Simulation summary

CuZn2Ga (Pmmn) was studied in r²SCAN, where its PDOS(E_F) of copper 3d orbitals per eV per atom of Cu equals 0.074, its PDOS(E_F) of zinc 3d orbitals per eV per atom of Zn equals 0.008, its PDOS(E_F) of gallium 4s orbitals per eV per atom of Ga equals 0.088 and its PDOS(E_F) of gallium 4p orbitals per eV per atom of Ga equals 0.30.
Within r²SCAN, Sn₄SrBa (P2/m) is found to have a PDOS(E_F) of barium 5d orbitals per eV per atom of Ba of 0.048, a PDOS(E_F) of strontium 4d orbitals per eV per atom of Sr of 0.057, a PDOS(E_F) of tin 5s orbitals per eV per atom of Sn of 0.014 and a PDOS(E_F) of tin 5p orbitals per eV per atom of Sn of 0.039.
Within r²SCAN, Pd₄NbGe (C2/c) is found to have a PDOS(E_F) of niobium 4d orbitals per eV per atom of Nb of 1.27, a PDOS(E_F) of palladium 4d orbitals per eV per atom of Pd of 0.31, a PDOS(E_F) of germanium 4s orbitals per eV per atom of Ge of 0.063 and a PDOS(E_F) of germanium 4p orbitals per eV per atom of Ge of 0.35.
Within r²SCAN, Ag₃NiHf₂ (P4mm) is found to have a PDOS(E_F) of hafnium 5d orbitals per eV per atom of Hf of 0.43, a PDOS(E_F) of nickel 3d orbitals per eV per atom of Ni of 0.18 and a PDOS(E_F) of silver 4d orbitals per eV per atom of Ag of 0.024.